Simulation summary

crystal	space group	system	method	remark	result
VW2Si6	C222, no. 21	neutral C in an interstitial position, pure-element reservoirs, 36-atom supercell	PET-OMat-S (machine-learned potential)	-	ΔE_f 3.95 eV
(010)-oriented Cs2AgCl7 surface	I4/mmm, no. 139	7.6 Å slab	HISS	-	VBM depth below vacuum 8.17 eV
RbCrSe2	R-3m, no. 166	neutral Li in an interstitial position, cell size N_atoms = 28	r²SCAN	-	largest displacement of a host atom 0.166 Å
PtBi2Se	R-3m	-	SevenNet-0 (machine-learned potential)	doubtful: it relaxed to a cell whose proportions differ from the given one's by over 8%	mean atomic volume 26.4 Å3/atom
Hf2Ti6C5	Cm, no. 8	neutral Ti vacancy (site 3 of 4), cell size N_atoms = 26	PBEsol	-	D(E) averaged from about 0.4 eV below to about 0.4 eV above E_F 0.591 states/eV per atom
UAl4	Imma	(100) surface, 4.3 Å film	SevenNet-l3i5 (machine-learned potential)	not the ground state	γ_surf 1.19 J/m^2
YTiSi2O7	C2, no. 5	-	PBEsol	-	maximum site-projected spin moment 0.731 μB
Mo3VS2Se6	Pm, no. 6	-	r²SCAN+D3(BJ)	-	D(E) averaged from about 0.4 eV below to about 0.4 eV above E_F 0.288 states/eV per atom
MgMn5Se6	P-62m	-	PBEsol	-	mean atomic volume 23.0 Å3/atom
(110)-oriented TiPt2Cu surface	P4/mmm, no. 123	6.8 Å slab	r²SCAN	-	mean NN distance 2.611 Å; film thickness t from the outermost nuclear positions 4.646 Å; minimum interatomic distance 2.560 Å
Ag2SnGeBr6	R3	I substituting for Br (site 1 of 2), 1 in 18	r²SCAN	-	substitution energy E_sub 0.37 eV
Pt4Ni4Ge5Si3	Cm	Co substituting for Ni (next to 3 Ge and 3 Si), 1 in 8	AM05	doubtful: it includes the strain energy of another functional's geometry	substitution energy E_sub -0.15 eV
AgS2	Fmmm	Cd substituting for Ag, 1 in 10	r²SCAN	-	D(E) averaged from about 0.4 eV below to about 0.4 eV above E_F 0.178 states/eV per atom
SrNi2F6	C2/m	-	PBEsol+DMFT	-	max. long-lived d moment (PM state) 1.933 μB; largest equal-time local magnetic moment of any d shell 1.949 μB
Al2Se3 (aluminum selenide)	Imm2, no. 44	(110) slab, 18.1 Å slab	HSE06	-	γ_surf 0.39 J/m^2
MgSn2O3	C2/m	-	PBEsol	-	median of the energy distribution of optical transitions 4.523 eV
BaIrRh2In4	R-3m	(10-10) surface, 6.5 Å film	HSE06	doubtful: it includes the strain energy of another functional's geometry	γ_surf 1.17 J/m^2
Fe2Ni5	C2/m	(100) surface, 10.0 Å film	r²SCAN	-	net magnetic moment μ 1.34 μ_B/atom
Ga2S2Te	-	sheet	SOGGA	-	work function 5.29 eV
Ga3AlSb4	Amm2, no. 38	-	PBEsol	doubtful: the gap is so narrow that the bands may be inverted	hole effective mass (harmonic mean over directions) 0.048 m_e
KLiZnTe2	C2/m	(100) surface, 12.0 Å film	r²SCAN	-	CBM depth below vacuum 2.37 eV
CsMoTeO6	P312	(11-20) surface, 8.0 Å film	HSE06	-	work function 6.04 eV
AgBSe2	-	Ge atom occupying a B lattice site in a sheet, 1 out of 8	LDA	doubtful	work function 5.07 eV
W3Mo5	Im-3m	Fe substituting for Mo (next to 8 Mo), 1 in 20	r²SCAN+rVV10	-	D(E) averaged from about 0.4 eV below to about 0.4 eV above E_F 0.520 states/eV per atom; spin polarization near E_F 4.91 %; maximum site-projected spin moment 3.030 μB
(10-10)-oriented Sc4RhAu2Ag surface	R-3m, no. 166	6.8 Å slab	PBEsol	-	D(E) averaged from about 0.2 eV below to about 0.2 eV above E_F 0.832 states/eV per atom
BaSr3La2O6	C2, no. 5	-	PBEsol	-	ΔE_f -2.82 eV/atom
SrAuP	P-6m2	-	PBEsol	-	bulk modulus B_0 73 GPa
Sr4PtPd5P6	Immm, no. 71	neutral interstitial P, pure-element reservoirs, 32-atom supercell	optB88-vdW	doubtful: it includes the strain energy of another functional's geometry	ΔE_f 2.78 eV
(010)-oriented In2Ga3AsSb4 surface	Imm2, no. 44	4.4 Å slab	HSE06	-	theoretical VBM–CBM gap 1.11 eV
(11-20)-oriented TaNbCN surface	P3m1, no. 156	7.4 Å slab	r²SCAN	-	work function 4.34 eV
Cs4AgI3	Cmmm, no. 65	Cu atom occupying an Ag lattice site, 1 out of 4	HSE06	-	cell parameter a 11.06 Å; length of lattice vector b 15.62 Å; cell parameter along the c axis 5.517 Å; average distance from the dopant site to its 6 nearest neighbors 3.872 Å; ΔV/V (per-atom volumes) -0.405 %
Y8FeSb3Te2Se2	C2/m, no. 12	-	r²SCAN	-	ρ 5.798 g/cm^3; mean NN distance 2.899 Å; cell parameter a 14.78 Å; length of lattice vector b 8.495 Å; cell parameter along the c axis 8.604 Å; β (conventional cell) 125.0 degrees